[DFT (PBEsol)] NaCuZnSnSe4 (space group I-4): lowest zone-centre optic mode frequency (negative when imaginary) = 42.96 cm-1
[LDA+U] TaNbV2O10 (space group Amm2): m_h* (harmonic average over directions) = 1.666 mₑ
[DFT (PBEsol)] Rb₂AlGaSiGe (space group Cm, monoclinic): compression modulus = 32 GPa
[HSE06+BSE] LiAlO2 (space group R-3m): electron–hole binding energy of the lowest direct excitonic state = 0.773 eV, energy of the first bright exciton = 4.929 eV, RI at 589 nm (incl. excitons) = 1.755; vs lab value: LiAlO2 (orthorhombic, Pna21): refractive index 1.604 (at 589 nm, least principal value)